Simulation summary

Calculations on MgZnSn₂O₆ [Pmc2₁] with DFT-PBE yield an E_f of -1.75 eV per atom.
Calculations on NbSiC₂ [P6₃mc] with DFT (LDA) (remark: doubtful: it includes the strain energy of another functional's geometry) yield an E_f of 0.13 eV per atom.
With vdW-DF-cx, we obtain for GeSiO₄ [P2₁/c] (remark: doubtful: it includes the strain energy of another functional's geometry) an E_f of -2.18 eV per atom.
Calculations on Pd₄SnPbGe₂ [Cc] with PET-OMAD-S (machine-learned potential) yield an E_f of -0.47 eV per atom.
With DFT-PBEsol, we obtain for Hf₂TiC₃ [Immm] an E_f of -0.95 eV per atom.
Calculations on YNbO4 [P2/c] with revPBE (remark: doubtful: it includes the strain energy of another functional's geometry) yield an E_f of -3.01 eV per atom.
Calculations on TaWO₄ [Cmmm] with DFT (LDA) yield an E_f of -2.62 eV per atom.
Calculations on Hf₃Ti₃N₄O₆ [Amm2] with rVV10 (remark: doubtful: it includes the strain energy of another functional's geometry) yield an E_f of -2.66 eV per atom.
Calculations on CuAl₂S₄ [R3m] with PBE+D3(BJ) yield an E_f of -0.83 eV per atom.
Calculations on CuGaSTe [Pm] with DFT (LDA) (remark: doubtful: it includes the strain energy of another functional's geometry) yield an E_f of -0.16 eV per atom.
Calculations on Ru₂RhCoAl₄ [P4/mmm] with revPBE (remark: doubtful: it includes the strain energy of another functional's geometry) yield an E_f of -0.73 eV per atom.
Calculations on Fe₄MnPdPt₂Ni₈ [Fmm2] with PET-OMat-S (machine-learned potential) yield an E_f of -0.10 eV per atom.